{"formula": "TiVSi4", "sg": "C2/m", "case": "(001) surface, 21.2 Å film", "xc": "GAM", "workfunction [eV]": 4.21}